Computed values

Within r2SCAN, ordered CdSe₀.₂₅Te₀.₇₅ in P3m1 (-2% isotropic strain within the (0001) plane) is found to have a conduction-band effective mass of 0.10 m_e.
LaNi₂ in P6/mmm (lattice parameters set to LaAg₂ values) was studied in PBEsol, where its lowest Γ-point phonon frequency excluding acoustic modes (imaginary reported as negative) equals -53.84 cm⁻¹.
NbSnSe₂Te₂ in P2/m (-3% isotropic strain within the (001) plane) was studied in LDA, where its DOS within ~0.2 eV of EF equals 0.434 states/eV per atom.
Within PET-OMAD-S+D3(BJ) (machine-learned potential), ordered In₀.₂₅Ga₀.₇₅Se₀.₂₅S₀.₇₅ in P3m1 is found to have a Voigt–Reuss–Hill shear modulus of 21.86 GPa, a polycrystalline Young's modulus (Hill) of 55.39 GPa, an elastic constant C11 of 97.69 GPa, an elastic constant C12 of 32.15 GPa, an elastic constant C13 of 15.25 GPa and an elastic constant C33 of 55.27 GPa.
AlBNSb in P6̄m2 was studied in PET-MAD-S 1.6+D3(BJ) (machine-learned potential), where its cell volume per atom equals 17.0 Å3/atom.
ordered SnS₁.₅Se₀.₅ in P3m1 (-1% isotropic strain within the (0001) plane) was studied in GW (G₀W₀@PBE), where its computed direct gap Eg,dir equals 1.883 eV.
Within PET-OMat-S (machine-learned potential), ordered LiCl₀.₇₅Br₀.₂₅ in R3̄m (at a pressure of 4 GPa) is found to have a cell volume per atom of 16.2 Å3/atom.
In the lab, S (rhombic α, Fddd) shows a density of 2.07 g/cm³ (293 K). sulfur (S) in P3₂21 was studied in PBE, where its density equals 1.565 g cm⁻³, its average nearest-neighbor distance equals 2.071 angstrom, its unit cell dimension c equals 4.406 angstrom and its average of the 2 shortest interatomic distances from the S site equals 2.071 angstrom.